Calculated properties

Within r2SCAN on r2SCAN+rVV10 geometries, a surface O atom (bonded to 2 H and Hf; donating an H bond to O; 0.3 Å below the adsorbate-free surface's top heavy atom) beside reacted HBr (split into Br (on Hf) and H (on O)) on hydroxylated (-111) surface of monoclinic HfO2 (2.3 terminal OH/nm², 2.3 bridging OH/nm², 2.3 H2O/nm²) (0.76 nm⁻² coverage) (remark: other products may be lower) is found to have a net Bader charge of the oxygen atom in the ground state of -1.35 e and a q_Bader(O) with the core hole (hole charge included) of -0.94 e.